MoSeBr3 [#12] by r2SCAN+rVV10 -> calculated band-gap energy 0.66 eV